DFT results

We ran r2SCAN on intermetallic Fe2AgAl3 in P4/mmm and found that its elastic constant C11 is 197 GPa, its elastic constant C12 is 82.8 GPa, its elastic constant C13 is 87.1 GPa, its elastic constant C33 is 151 GPa, its elastic constant C44 is 88.7 GPa and its elastic constant C66 is 101 GPa.

We ran r2SCAN on Sc6Ni5 in Immm and found that its elastic constant C11 is 153 GPa, its elastic constant C12 is 69.2 GPa, its elastic constant C13 is 75.6 GPa, its elastic constant C22 is 167 GPa, its elastic constant C23 is 65.9 GPa and its elastic constant C33 is 150 GPa.

When germanium ditelluride in Fdd2 is calculated with r2SCAN+rVV10, the elastic constant C11 is 32.8 GPa, the elastic constant C12 is 9.1 GPa, the elastic constant C13 is 12.3 GPa, the elastic constant C22 is 42.8 GPa, the elastic constant C23 is 8.6 GPa and the elastic constant C33 is 26.6 GPa.

When tavorite-type lithium iron fluorosulfate is calculated with r2SCAN+U, the elastic constant C11 is 121 GPa, the elastic constant C12 is 53.2 GPa, the elastic constant C13 is 34.8 GPa, the elastic constant C22 is 97.9 GPa, the elastic constant C23 is 48.2 GPa and the elastic constant C33 is 83.0 GPa.

When potassium orthostannate in P-1 is calculated with r2SCAN, the elastic constant C44 is 15.3 GPa, the elastic constant C55 is 16.7 GPa, the elastic constant C66 is 17.3 GPa, the elastic constant C14 is -3.2 GPa, the elastic constant C15 is 5.3 GPa and the elastic constant C16 is -0.3 GPa.

When the yttrium platinum germanide Y3Pt4Ge6 in P21/m is calculated with r2SCAN, the elastic constant C44 is 33.4 GPa, the elastic constant C55 is 45.3 GPa, the elastic constant C66 is 48.5 GPa, the elastic constant C15 is -0.7 GPa, the elastic constant C25 is 0.2 GPa and the elastic constant C35 is 0.3 GPa.

We ran r2SCAN+rVV10 on LaAg3(CN)6·3H2O in P63/mcm and found that its elastic constant C11 is 34.0 GPa, its elastic constant C12 is 18.6 GPa, its elastic constant C13 is 46.1 GPa, its elastic constant C33 is 184 GPa and its elastic constant C44 is 17.6 GPa.

When C12H12AgK5N2O22S4 in P-1 is calculated with r2SCAN+rVV10, the elastic constant C45 is -3.8 GPa, the elastic constant C46 is 1.1 GPa and the elastic constant C56 is -2.1 GPa.